DFT results

interstitial H in amorphous In-Ga-Sn oxide (In:Ga:Sn = 4:1:1), charge -1, as a hydroxyl whose O is bonded to In at 2.17 Å, In at 2.26 Å, In at 2.26 Å, with the next O 1.38 Å from H
functional: DFT (r2SCAN)
remark: a learned potential made the glass; this method's wavenumbers just missed their lab check
O-H stretching vibration wavenumber without anharmonic correction: 2110 cm-1
O-H bond length: 1.053 angstrom
H Bader charge: 0.63 e

interstitial H in amorphous In-Mg oxide (In:Mg = 5:1), charge -1, as a hydroxyl whose O is bonded to Mg at 2.04 Å, In at 2.11 Å, In at 2.48 Å, with the next O 1.59 Å from H
functional: DFT (r2SCAN)
remark: a learned potential made the glass; this method's wavenumbers just missed their lab check
O-H stretching vibration wavenumber without anharmonic correction: 3226 cm-1
O-H bond length: 0.987 angstrom
H Bader charge: 0.60 e

interstitial hydrogen in amorphous indium gallium zinc oxide (In:Ga:Zn = 4:1:1), q = +1, hydroxyl site: O coordinated by In (2.09 Å), In (2.19 Å), next O 1.97 Å away from H
functional: DFT (r2SCAN)
remark: a learned potential made the glass; this method's wavenumbers just missed their lab check
O-H stretching vibration wavenumber without anharmonic correction: 3512 cm-1
O-H bond length: 0.976 angstrom
H Bader charge: 0.60 e

interstitial H in amorphous In-Ga-Sn-Zn oxide (In:Ga:Sn:Zn = 2:1:1:2), charge -1, as a hydroxyl whose O is bonded to Zn at 1.96 Å, Zn at 1.99 Å, In at 2.36 Å, with the next O 2.17 Å from H
functional: DFT (r2SCAN)
remark: a learned potential made the glass; this method's wavenumbers just missed their lab check
O-H stretching vibration wavenumber without anharmonic correction: 3578 cm-1
O-H bond length: 0.974 angstrom
H Bader charge: 0.58 e

interstitial H in amorphous In-Sn-O with an In/Sn atomic ratio of 5/1, H in a hydroxyl, charge state q = +1, hydroxyl O attached to Sn at 2.08 Å and to In at 2.33 Å, next O 2.0 Å from this H
functional: DFT (r2SCAN)
remark: a learned potential made the glass; this method's wavenumbers just missed their lab check
O-H stretching vibration wavenumber without anharmonic correction: 3395 cm-1
O-H bond length: 0.984 angstrom
H Bader charge: 0.61 e

interstitial hydrogen in amorphous indium gallium tin oxide (In:Ga:Sn = 1:1:1), +1 charge, hydroxyl H on an O linked to Ga at 2.12 Å and In at 2.28, 2.28 Å, next O at 2.47 Å from H
functional: DFT (r2SCAN)
remark: a learned potential made the glass; this method's wavenumbers just missed their lab check
O-H stretching vibration wavenumber without anharmonic correction: 3658 cm-1
O-H bond length: 0.972 angstrom
H Bader charge: 0.57 e

interstitial H in amorphous In-Si-O with an In/Si atomic ratio of 5/1, q = +1, hydroxyl site: O coordinated by In (2.12 Å), In (2.17 Å), next O 1.77 Å away from H
functional: DFT (r2SCAN)
remark: a learned potential made the glass; this method's wavenumbers just missed their lab check
O-H stretching vibration wavenumber without anharmonic correction: 3283 cm-1
O-H bond length: 0.987 angstrom
H Bader charge: 0.60 e

interstitial hydrogen in amorphous indium hafnium zinc oxide (In:Hf:Zn = 3:1:2), -1 charge state, hydroxyl O coordinated to Zn (2.12 Å), In (2.19 Å) and Zn (2.25 Å), H 2.32 Å from its second-nearest O
functional: DFT (r2SCAN)
remark: a learned potential made the glass; this method's wavenumbers just missed their lab check
O-H stretching vibration wavenumber without anharmonic correction: 3444 cm-1
O-H bond length: 0.977 angstrom
H Bader charge: 0.52 e

interstitial hydrogen in amorphous indium aluminum zinc oxide (In:Al:Zn = 3:1:2), +1 charge, hydroxyl H on an O linked to Zn at 1.99 Å and In at 2.23, 2.50 Å, next O at 2.63 Å from H
functional: DFT (r2SCAN)
remark: a learned potential made the glass; this method's wavenumbers just missed their lab check
O-H stretching vibration wavenumber without anharmonic correction: 3658 cm-1
O-H bond length: 0.971 angstrom
H Bader charge: 0.59 e

interstitial hydrogen in amorphous indium tin zinc oxide (In:Sn:Zn = 4:1:1), charge +1, H bonded to an O whose In neighbours lie at 2.18, 2.21, 2.28 Å, next O at 1.38 Å from the H
functional: DFT (r2SCAN)
remark: a learned potential made the glass; this method's wavenumbers just missed their lab check
O-H stretching vibration wavenumber without anharmonic correction: 2360 cm-1
O-H bond length: 1.035 angstrom
H Bader charge: 0.62 e

interstitial H in amorphous In-Sc-O with an In/Sc atomic ratio of 5/1, charge +1, H bonded to an O whose In neighbours lie at 2.17, 2.18, 2.43 Å, next O at 1.56 Å from the H
functional: DFT (r2SCAN)
remark: a learned potential made the glass; this method's wavenumbers just missed their lab check
O-H stretching vibration wavenumber without anharmonic correction: 2747 cm-1
O-H bond length: 1.014 angstrom
H Bader charge: 0.62 e

interstitial hydrogen in low-density amorphous InGaZnO4 (5.53 g/cm³), H in a hydroxyl, charge state q = +1, hydroxyl O attached to Ga at 1.95 Å and to Zn at 1.98 Å, next O 1.64 Å from this H
functional: DFT (r2SCAN)
remark: a learned potential made the glass; this method's wavenumbers just missed their lab check
O-H stretching vibration wavenumber without anharmonic correction: 3004 cm-1
O-H bond length: 1.002 angstrom
H Bader charge: 0.61 e